[HSE06-D3(BJ) on r²SCAN+rVV10 geometries] one CO molecule on free-standing graphene with a six-atom pore (one ring), at the bottom of the physisorption potential well (remark: the molecule can also react with the sheet): maximum magnitude of an atomic moment opposed to the main moment, PAW-sphere integrated = 0.58 μ_B, largest local magnetic moment (magnitude, within the PAW sphere) = 0.58 μ_B
[HSE06-D3(BJ) on r²SCAN+rVV10 geometries] one Ar atom on free-standing monolayer 1H-MoS2 with a vacancy of one Mo and three of its S neighbours (cut from the upper face), transition-state structure for through-plane transport (remark: the defect has reconstructed, with an atom moved to another site): maximum magnitude of an atomic moment opposed to the main moment, PAW-sphere integrated = 0.74 μ_B, largest local magnetic moment (magnitude, within the PAW sphere) = 0.74 μ_B, theoretical Γ-point energy gap Eg in a supercell with 77 sheet atoms = 1.29 eV
[HSE06-D3(BJ) on r²SCAN+rVV10 geometries] single C atom interacting with a perfect free-standing monolayer of 1H-WS2, transition-state structure for through-plane transport (remark: the top is a crossing of two spin states, not a saddle): maximum magnitude of an atomic moment opposed to the main moment, PAW-sphere integrated = 0.18 μ_B, largest local magnetic moment (magnitude, within the PAW sphere) = 0.18 μ_B, theoretical Γ-point energy gap Eg in a supercell with 81 sheet atoms = 0.94 eV